DFT results

We ran PBEsol on Ge₅SSe₃Te (R3m) (8 GPa) and found that its volume is 19.7 Å³ per atom.
When ScFe3B2 (P6/mmm) is calculated with PBEsol, the volume is 10.3 Å³ per atom.